Relaxed structures from a DFT study of TaCl5 adsorbed on bare wurtzite ZnO(10-10)

They can include metastable forms and reference structures, such as a clean host or a free molecule. Learned potentials proposed many of the starting structures, and made any amorphous part.

A slab (Cl5O64TaZn64), relaxed in r2SCAN+rVV10 with the first 64 atoms held:
134
Lattice="12.9027 0 0 0 10.3924 0 0 0 30" pbc="T T F"
O 1.611 1.972 5
O 4.837 1.972 5
O 8.062 1.972 5
O 11.288 1.972 5
O 1.611 7.168 5
O 4.837 7.168 5
O 8.062 7.168 5
O 11.288 7.168 5
Zn 1.607 0.163 5.344
Zn 4.833 0.163 5.344
Zn 8.059 0.163 5.344
Zn 11.284 0.163 5.344
Zn 1.607 5.359 5.344
Zn 4.833 5.359 5.344
Zn 8.059 5.359 5.344
Zn 11.284 5.359 5.344
Zn 3.224 2.578 5.815
Zn 6.45 2.578 5.815
Zn 9.675 2.578 5.815
Zn 12.901 2.578 5.815
Zn 3.224 7.774 5.815
Zn 6.45 7.774 5.815
Zn 9.675 7.774 5.815
Zn 12.901 7.774 5.815
O 3.22 4.541 5.964
O 6.446 4.541 5.964
O 9.671 4.541 5.964
O 12.897 4.541 5.964
O 3.22 9.737 5.964
O 6.446 9.737 5.964
O 9.671 9.737 5.964
O 12.897 9.737 5.964
O 0.003 1.941 7.765
O 3.228 1.941 7.765
O 6.454 1.941 7.765
O 9.68 1.941 7.765
O 0.003 7.137 7.765
O 3.228 7.137 7.765
O 6.454 7.137 7.765
O 9.68 7.137 7.765
Zn -0.001 5.179 7.878
Zn 3.225 5.179 7.878
Zn 6.45 5.179 7.878
Zn 9.676 5.179 7.878
Zn -0.001 10.376 7.878
Zn 3.225 10.376 7.878
Zn 6.45 10.376 7.878
Zn 9.676 10.376 7.878
Zn 1.616 2.556 8.675
Zn 4.841 2.556 8.675
Zn 8.067 2.556 8.675
Zn 11.293 2.556 8.675
Zn 1.616 7.752 8.675
Zn 4.841 7.752 8.675
Zn 8.067 7.752 8.675
Zn 11.293 7.752 8.675
O 1.612 4.53 8.758
O 4.838 4.53 8.758
O 8.064 4.53 8.758
O 11.289 4.53 8.758
O 1.612 9.726 8.758
O 4.838 9.726 8.758
O 8.064 9.726 8.758
O 11.289 9.726 8.758
O 1.602 7.134 10.544
O 8.076 1.935 10.581
O 1.615 1.956 10.56
O 4.827 1.961 10.569
O 11.317 1.967 10.583
Zn 11.262 5.147 10.626
Zn 1.638 5.175 10.597
Zn 8.034 5.165 10.637
O 4.843 7.114 10.56
O 8.082 7.144 10.575
O 11.305 7.125 10.572
Zn 1.621 10.386 10.614
Zn 4.87 10.381 10.616
Zn 11.259 10.39 10.616
Zn 4.82 5.14 10.653
Zn 8.072 10.348 10.652
Zn 0.011 7.819 11.447
Zn 3.213 7.755 11.433
Zn 6.453 7.776 11.449
Zn 0.035 2.559 11.544
Zn 3.2 2.589 11.492
Zn 6.453 2.568 11.47
Zn 9.699 2.573 11.495
O 0.032 4.532 11.478
O 9.648 4.534 11.517
Zn 9.707 7.781 11.489
O 3.24 9.713 11.461
O 12.896 9.769 11.483
O 6.429 4.53 11.561
O 3.187 4.562 11.617
O 6.45 9.739 11.561
O 9.687 9.745 11.569
Zn 12.818 5.355 13.216
O 3.261 1.888 13.326
O 3.161 7.185 13.334
Zn 3.374 10.29 13.332
O 0.04 1.906 13.416
O 6.423 1.95 13.398
O 9.742 1.938 13.419
O 6.47 7.108 13.359
O 9.703 7.139 13.396
O 0.103 7.284 13.362
Zn 12.774 10.284 13.382
Zn 6.418 5.139 13.513
Zn 3.17 5.228 13.498
Zn 9.611 5.166 13.455
Zn 9.711 10.347 13.536
Zn 6.45 10.367 13.522
Zn 8.087 2.7 13.989
Zn 4.79 2.771 14.03
Zn 4.834 7.855 13.996
Zn 8.075 7.954 13.981
Zn 11.365 2.743 14.135
O 11.32 4.609 14.054
Zn 11.327 7.799 14.236
O 1.635 10.005 14.229
O 8.037 4.524 14.306
O 4.754 4.6 14.321
Zn 1.659 8.071 14.293
O 4.857 9.677 14.323
O 8.07 9.767 14.318
Zn 1.663 1.679 14.447
O 11.29 9.666 14.359
O 1.403 4.83 14.555
Cl 2.352 2.756 16.335
Ta 0.817 4.864 16.29
Cl 2.182 7.01 16.33
Cl 11.92 6.426 16.402
Cl 12.08 3.146 16.576
Cl 1.474 4.874 18.504

A slab (Cl5O64TaZn64), relaxed in r2SCAN+rVV10 with the first 64 atoms held:
134
Lattice="12.9027 0 0 0 10.3924 0 0 0 30" pbc="T T F"
O 1.611 1.972 5
O 4.837 1.972 5
O 8.062 1.972 5
O 11.288 1.972 5
O 1.611 7.168 5
O 4.837 7.168 5
O 8.062 7.168 5
O 11.288 7.168 5
Zn 1.607 0.163 5.344
Zn 4.833 0.163 5.344
Zn 8.059 0.163 5.344
Zn 11.284 0.163 5.344
Zn 1.607 5.359 5.344
Zn 4.833 5.359 5.344
Zn 8.059 5.359 5.344
Zn 11.284 5.359 5.344
Zn 3.224 2.578 5.815
Zn 6.45 2.578 5.815
Zn 9.675 2.578 5.815
Zn 12.901 2.578 5.815
Zn 3.224 7.774 5.815
Zn 6.45 7.774 5.815
Zn 9.675 7.774 5.815
Zn 12.901 7.774 5.815
O 3.22 4.541 5.964
O 6.446 4.541 5.964
O 9.671 4.541 5.964
O 12.897 4.541 5.964
O 3.22 9.737 5.964
O 6.446 9.737 5.964
O 9.671 9.737 5.964
O 12.897 9.737 5.964
O 0.003 1.941 7.765
O 3.228 1.941 7.765
O 6.454 1.941 7.765
O 9.68 1.941 7.765
O 0.003 7.137 7.765
O 3.228 7.137 7.765
O 6.454 7.137 7.765
O 9.68 7.137 7.765
Zn -0.001 5.179 7.878
Zn 3.225 5.179 7.878
Zn 6.45 5.179 7.878
Zn 9.676 5.179 7.878
Zn -0.001 10.376 7.878
Zn 3.225 10.376 7.878
Zn 6.45 10.376 7.878
Zn 9.676 10.376 7.878
Zn 1.616 2.556 8.675
Zn 4.841 2.556 8.675
Zn 8.067 2.556 8.675
Zn 11.293 2.556 8.675
Zn 1.616 7.752 8.675
Zn 4.841 7.752 8.675
Zn 8.067 7.752 8.675
Zn 11.293 7.752 8.675
O 1.612 4.53 8.758
O 4.838 4.53 8.758
O 8.064 4.53 8.758
O 11.289 4.53 8.758
O 1.612 9.726 8.758
O 4.838 9.726 8.758
O 8.064 9.726 8.758
O 11.289 9.726 8.758
O 11.308 1.911 10.54
O 11.286 7.167 10.549
O 1.61 1.933 10.563
O 4.83 1.929 10.568
O 8.084 1.915 10.571
Zn 1.618 5.219 10.607
Zn 4.854 5.181 10.63
Zn 8.046 5.167 10.629
Zn 11.251 5.207 10.605
O 8.093 7.138 10.562
O 1.576 7.194 10.606
O 4.853 7.158 10.588
Zn 4.869 10.345 10.629
Zn 11.289 10.344 10.61
Zn 1.605 10.359 10.621
Zn 8.079 10.329 10.652
Zn 3.218 2.604 11.434
Zn 6.467 2.576 11.442
Zn 12.885 2.616 11.422
O 12.893 4.564 11.449
Zn 9.717 2.535 11.487
O 6.438 4.533 11.542
O 9.672 4.489 11.464
O 3.218 4.561 11.515
Zn 6.511 7.738 11.529
Zn 3.228 7.781 11.461
O 6.456 9.705 11.538
Zn 9.695 7.769 11.556
Zn 12.823 7.762 11.572
O 0.005 9.753 11.601
O 3.214 9.755 11.561
O 9.718 9.751 11.575
Zn 12.76 0.162 13.333
O 6.416 1.829 13.324
O 12.88 2.083 13.337
Zn 9.508 5.119 13.344
Zn 12.85 5.129 13.327
O 9.701 7.085 13.339
Zn 3.426 0.057 13.374
O 9.808 1.92 13.39
O 3.191 1.982 13.382
Zn 3.273 5.158 13.439
O 6.514 7.131 13.43
O 12.739 7.124 13.43
O 3.238 7.16 13.392
Zn 6.461 5.172 13.523
Zn 6.513 10.246 13.499
Zn 9.671 10.322 13.479
Zn 8.088 2.534 13.94
Zn 4.888 2.74 13.981
Zn 1.591 2.856 14.022
Zn 4.896 7.899 14.037
Zn 1.521 7.485 14.062
O 8.017 4.347 14.189
O 1.587 4.704 14.238
O 4.829 4.546 14.31
O 11.218 4.746 14.268
O 4.857 9.728 14.331
O 8.116 9.668 14.286
Zn 11.269 2.813 14.402
Zn 8.17 7.773 14.432
O 11.342 10.052 14.537
Zn 11.038 6.754 14.784
Cl 1.6 9.733 14.806
O 11.8 7.908 16.134
Cl 8.905 6.636 16.22
Cl 11.888 1.983 16.41
Ta 11.592 9.662 16.367
Cl 9.592 9.848 17.385
Cl 0.352 9.889 17.96
